Computed values

Calculations on a (110)-oriented SnV2 surface (I4/mmm, tetragonal) (9.1 Å film) with HSE06 hybrid DFT yield a N(E) within ~0.2 eV of EF of 0.547 states/eV per atom.
Calculations on a neutral Ag vacancy (VAg) (site 1 of 3) in Zn7Ag5La (C2, monoclinic) (26-atom cell, from the pure elements) with PET-OMat-S (machine-learned potential) yield a defect formation enthalpy ΔHf of 0.43 eV.
Calculations on the (10-10) surface of V4Au2CN (P-3m1) (12.6 Å film) with r2SCAN meta-GGA (remark: doubtful: the cells may be in different spin or electronic states, so their differences needn't come from the stated change) yield an E_surf of 2.52 J/m².
Calculations on a sheet of NiV2F12 (P-1) (1 layer) with rVV10 (remark: doubtful) yield a hole eff. mass (directional harmonic avg.) of 8.022 m₀.
With HSEsol, we obtain for a (10-10)-oriented Ir3ZrY2 surface (P63/mmc, hexagonal) (9.8 Å film) a calculated band gap Eg of 0.00 eV.
Calculations on Au5CuNi3 (Fmm2) with SevenNet-0 (machine-learned potential) (remark: doubtful: it relaxed to a cell whose proportions differ from the given one's by over 8%) yield a formation energy of 0.08 eV per atom.
Calculations on a substitutional O impurity at the F site (OF) (3-fold site) in orthorhombic MnKF3 (Pnma, orthorhombic) (4.17% O) with r2SCAN+rVV10 (remark: not the ground state) yield a net spin magnetic moment per cell of 39 μ_B and a max. atomic spin moment ms of 4.390 μ_B.
With r2SCAN+SOC, we obtain for a (010)-oriented TiSc5As6 surface (C2/m, monoclinic) (11.4 Å film) a N(E) within ~0.2 eV of EF of 0.314 states/eV per atom.
With r2SCAN meta-GGA, we obtain for a substitutional Pd impurity at the Ru site (PdRu) in CoRu2 (P-3m1, trigonal) (1 in 18) (remark: doubtful) a substitutional energy of -0.07 eV.
Calculations on a (110)-oriented Mo2Nb surface (I4/mmm, tetragonal) (13.4 Å film) with HISS yield a calculated band gap Eg of 0.00 eV.
Calculations on BaNiSi (Cmce) with DFT (PBEsol) yield a formation energy of -0.51 eV per atom.
Calculations on a (100)-oriented In2ZnAg4 surface (C2/m, monoclinic) (11.6 Å film) with r2SCAN+D3(BJ)-ATM yield a workfunction of 3.94 eV.